DFT results

Compound; Symmetry; Theory; Ratio of absorption cross-section to particle volume for a small sphere suspended in water at wavelengths of 400 to 700 nm [μm²/μm³]; Ratio of absorption cross-section to particle volume for a small sphere suspended in water at wavelengths of 700 to 1350 nm [μm²/μm³]
orthorhombic CuMg3Y; Cmmm, #65; r2SCAN; 23; 3.7
tetragonal GaPt6Y; P4/mmm, #123; r2SCAN; 10; 4.3
tetragonal NiRuTa2; I4/mmm, #139; r2SCAN; 11; 4.1
monoclinic IrMg2Si2; C2/m, #12; r2SCAN; 13; 6.6
trigonal Ge6Nb10P; P-31m, #162; r2SCAN; 14; 4.2
tetragonal Ga2Sc2Sn; P4/mbm, #127; r2SCAN; 13; 4.8
cubic FeMnNiSi; F-43m, #216; r2SCAN; 12; 6.0
hexagonal Co3Hf2Si; P63/mmc, #194; r2SCAN; 12; 3.8